{"compound": "Y4W2Si3C3", "space_group": "C2/c", "method": "r²SCAN", "computed bandgap [eV]": 0.00}
{"compound": "Sr₃HfGe₂O₉", "space_group": "P3̄m1", "method": "HSE06", "computed bandgap [eV]": 4.27}
{"compound": "V4MoS8", "space_group": "P63/mmc", "method": "r²SCAN", "computed bandgap [eV]": 0.00}
{"compound": "Na₂Cu₂ZrSe₄", "space_group": "C2/m", "method": "HSE06", "computed bandgap [eV]": 0.39}